DFT results

When an ordered monolayer of the phosphonic acid C4H11O3P (R-PO(OH)2 → RPO3H* + ½ H2, R = butyl) on adsorbate-free Al(111) surface (areal density 4.84 nm⁻², 1-molecule supercell) is calculated with rev-vdW-DF2 (remark: this kind of calculation missed its lab check; such tilts were far too large), the tilt angle of the tails relative to the surface normal is 38 degrees.